Simulation summary

crystal & symmetry & case & functional & result \\
\hline
La4 O9 Sr3 & Cc, No. 9 & - & r2SCAN meta-GGA & lattice thermal conductivity in its best direction at 300 K by the Boltzmann equation in r2SCAN 2.45 W/(m K) \\
In4 Ra1 Se7 & Pc, No. 7 & temperature: 300 & r2SCAN meta-GGA & lattice thermal conductivity in its best direction at 300 K by the Boltzmann equation in r2SCAN 0.32 W/(m K); mean lattice thermal conductivity with one isotope of each element at 300 K by the Boltzmann equation in r2SCAN 0.27 W/(m K); share of the heat-carrying phonons' scattering that is by four-phonon collisions at 300 K by the Boltzmann equation in r2SCAN 20.8 %; free path beyond which half of the heat is carried at 300 K by the Boltzmann equation in r2SCAN 2.5 nm; lattice thermal conductivity along a at 300 K by the Boltzmann equation in r2SCAN 0.32 W/(m K); lattice thermal conductivity along b at 300 K by the Boltzmann equation in r2SCAN 0.22 W/(m K) \\
potassium aurate & Pmmm, No. 47 & temperature: 300 & r2SCAN meta-GGA & lattice thermal conductivity in its best direction at 300 K by the Boltzmann equation in r2SCAN 29.37 W/(m K); mean lattice thermal conductivity with one isotope of each element at 300 K by the Boltzmann equation in r2SCAN 11.47 W/(m K); share of the heat-carrying phonons' scattering that is by four-phonon collisions at 300 K by the Boltzmann equation in r2SCAN 16.1 %; free path beyond which half of the heat is carried at 300 K by the Boltzmann equation in r2SCAN 18.8 nm; lattice thermal conductivity along a at 300 K by the Boltzmann equation in r2SCAN 2.13 W/(m K); lattice thermal conductivity along b at 300 K by the Boltzmann equation in r2SCAN 2.76 W/(m K) \\
BaNiO3 & P63cm & temperature: 300 & r2SCAN meta-GGA & lattice thermal conductivity in its best direction at 300 K by the Boltzmann equation in r2SCAN 37.37 W/(m K); mean lattice thermal conductivity with one isotope of each element at 300 K by the Boltzmann equation in r2SCAN 15.98 W/(m K); share of the heat-carrying phonons' scattering that is by four-phonon collisions at 300 K by the Boltzmann equation in r2SCAN 10.6 %; free path beyond which half of the heat is carried at 300 K by the Boltzmann equation in r2SCAN 20.6 nm; lattice thermal conductivity along a at 300 K by the Boltzmann equation in r2SCAN 2.77 W/(m K); lattice thermal conductivity along b at 300 K by the Boltzmann equation in r2SCAN 2.77 W/(m K) \\